| Crystal | Space group | Functional | Bulk modulus B [GPa] |
|---|---|---|---|
| hexagonal CsZnAs | P63/mmc, #194 | LDA | 38 |
| InGaAlSb3 | Cmc21 | PBEsol | 49 |
| triclinic Sn4S7O | P1, #1 | MACE-MPA-0 (machine-learned potential) | 12 |
| tetragonal TaW5Ti2 | I4/mmm, #139 | EAM (force field) | 228 |